DFT results

Q: What does HSE06 on r2SCAN geometries give for a Ga atom (bonded to 4 O; 3.96 Å from the defect) at an O vacancy (charge +2; the missing O was bonded to 1 In, 1 Ga and 2 Zn; nearest metals Ga at 2.0 Å, Zn at 2.1 Å, Zn at 2.2 Å, In at 2.4 Å and Ga at 3.5 Å) in am-InGaZnO$_4$ (remark: such values missed their lab check; a learned potential made the glass)?
A: The quadrupole coupling C_Q of ⁷¹Ga is -13.9 MHz.